Calculated properties

LDA on r²SCAN+rVV10 geometries predicts that the Mo(110)/w-Al0.67Sc0.33N(0001)/Mo(110) capacitor in short circuit (8 cation planes thick, ordered alloy with zigzag chains of the rarer cation, bcc Mo strained to fit the film, abrupt single-domain model, with Pt in place of the metal of the electrode's first plane at its top interface, polarized toward the top interface) (remark: the same calculation in HSE06 missed its lab check; an electrode reconstructed) has an electron injection barrier at the electrode from which the polarization points away of 0.77 eV, an electron SBH at the interface on the head side of the polarization vector of 1.29 eV, a depth of the valence-band maximum below the electrode Fermi level (P away from the interface) of 2.05 eV and a p-type SBH (polarization into the interface) of 1.53 eV.